Simulation summary

Calculations on V_Ag[0] in monoclinic Ag2Y3Si4 (C2/m, monoclinic) (27-atom cell) with HSE yield a mean density of states in a window of roughly ±0.4 eV centred on E_F of 0.281 states/eV per atom.
Calculations on Zr_Ti in orthorhombic lanthanum titanium trioxide (Pnma, orthorhombic) (1 in 8) with r²SCAN (remark: doubtful: the cells may be in different spin or electronic states, so their differences needn't come from the stated change) yield a mean density of states in a window of roughly ±0.4 eV centred on E_F of 0.488 states/eV per atom.
Calculations on a neutral Sc interstitial in ScTi2Al4 (I4/mmm) (28-atom cell) with AM05 yield a mean density of states in a window of roughly ±0.4 eV centred on E_F of 0.824 states/eV per atom.
Calculations on cubic AuIr2Te4 (Fd-3m, cubic) with r²SCAN yield a mean density of states in a window of roughly ±0.4 eV centred on E_F of 0.370 states/eV per atom.
With AM05, we obtain for a neutral As vacancy (site 2 of 4) in CoPdAs6 (C2/m) (32-atom cell) a mean density of states in a window of roughly ±0.4 eV centred on E_F of 0.346 states/eV per atom.
Calculations on a neutral Ge vacancy in Ti5Ge2Sb (I4/mcm) (32-atom cell) with r2SCAN+D3(BJ)-ATM yield a mean density of states in a window of roughly ±0.4 eV centred on E_F of 0.963 states/eV per atom.
Calculations on Pd_Nb in bcc niobium metal (1 in 32) with WC yield a mean density of states in a window of roughly ±0.4 eV centred on E_F of 1.335 states/eV per atom.
Calculations on Hg_Zn in trigonal Zn3PdPt2Zr3 (P31m, trigonal) (1 in 9) with TM yield a mean density of states in a window of roughly ±0.4 eV centred on E_F of 0.635 states/eV per atom.
With v2-sregTM, we obtain for V_As[0] (site 2 of 3) in tetragonal Cu3AgSr2As4 (P-4m2, tetragonal) (30-atom cell) a mean density of states in a window of roughly ±0.4 eV centred on E_F of 0.339 states/eV per atom.
Calculations on Sn_In (6-fold site) in orthorhombic indium monoselenide (InSe) (Pmmn, orthorhombic) (1 in 12) with LDA yield a mean density of states in a window of roughly ±0.4 eV centred on E_F of 0.173 states/eV per atom.
With r²SCAN, we obtain for Sn substituting for Ta (site 1 of 2) in 4Hc-TaSe2 (P63mc) (1 in 12) a mean density of states in a window of roughly ±0.4 eV centred on E_F of 0.608 states/eV per atom.
Calculations on V_Pd[0] (next to 7 Ga, 1 Hf and 6 Pd) in trigonal Ga2Pd3Hf (P-3m1, trigonal) (36-atom cell) with r²SCAN yield a mean density of states in a window of roughly ±0.4 eV centred on E_F of 0.423 states/eV per atom.
Calculations on tetragonal GaCo2Sc3 (P4/mmm, tetragonal) with rev-vdW-DF2 yield a mean density of states in a window of roughly ±0.4 eV centred on E_F of 0.578 states/eV per atom, a degree of spin polarisation around E_F of 9.00 % and a largest on-site spin moment of 0.479 μ_B.
With optB88-vdW, we obtain for C_Al[0] (site 1 of 2) in monoclinic Al3Nb2Hf4C3 (C2/c, monoclinic) (24-atom cell) a mean density of states in a window of roughly ±0.4 eV centred on E_F of 0.374 states/eV per atom.
With r²SCAN, we obtain for V_Sr[0] in cubic RuTiSr2O6 (Fm-3m, cubic) (40-atom cell) a mean density of states in a window of roughly ±0.4 eV centred on E_F of 0.142 states/eV per atom, a degree of spin polarisation around E_F of -90.23 %, a total spin magnetic moment of the cell of 10 μ_B and a largest on-site spin moment of 1.488 μ_B.
With r2SCAN+D3(BJ), we obtain for Y_Bi in anti-ThCr2Si2-type BiLa2O2 (1 in 5) a mean density of states in a window of roughly ±0.4 eV centred on E_F of 0.196 states/eV per atom.
With GFN1-xTB (tight binding), we obtain for Se_Mo[0] (next to 6 S) in monoclinic Mo3NbS7Se (Pm, monoclinic) (24-atom cell) a mean density of states in a window of roughly ±0.4 eV centred on E_F of 0.295 states/eV per atom.
With HSE, we obtain for monoclinic Cu9YMg2 (C2/m, monoclinic) a mean density of states in a window of roughly ±0.4 eV centred on E_F of 0.330 states/eV per atom.
With r²SCAN, we obtain for V_Si[0] (5-fold site) in tetragonal SnPt4La2Si3 (P-4m2, tetragonal) (30-atom cell) a mean density of states in a window of roughly ±0.4 eV centred on E_F of 0.485 states/eV per atom.
With LDA, we obtain for Se_N in hexagonal GaInSc4N2 (P-6m2, hexagonal) (1 in 8) a mean density of states in a window of roughly ±0.4 eV centred on E_F of 0.512 states/eV per atom.
Calculations on Mg substituting for Nb in Nb2GaC MAX phase (P63/mmc) (1 in 16) with TASK yield a mean density of states in a window of roughly ±0.4 eV centred on E_F of 0.342 states/eV per atom.
With GGA-PBEsol, we obtain for SrCa2LaNi (P4/mmm) a mean density of states in a window of roughly ±0.4 eV centred on E_F of 0.918 states/eV per atom.
With TASK, we obtain for Ag_Pd (site 1 of 2) in tetragonal AuPd5Sr8 (I-4, tetragonal) (20% Ag) a mean density of states in a window of roughly ±0.4 eV centred on E_F of 0.462 states/eV per atom.
Calculations on monoclinic Pt8Y2P (Cm, monoclinic) with r²SCAN yield a mean density of states in a window of roughly ±0.4 eV centred on E_F of 0.421 states/eV per atom.